Simulation summary

DFT (r2SCAN) predicts that orthorhombic Ba$_2$Au$_2$Sn (space group #71) has an energy of formation of -0.80 eV/atom.